yttrium at the Σ7 (321)[-111] symmetric tilt grain boundary in body-centered cubic molybdenum, solute coverage of one atom per 0.93 nm² by DFT-PBEsol (remark: the same calculation in r2SCAN missed its lab check) → segregation energy from a substitutional site in bulk Mo (negative if bound) (most stable site) -1.72 eV